According to HSE12s, trigonal Nb2W3Mo4 (P-3m1) has a V/N of 15.9 Å3/atom.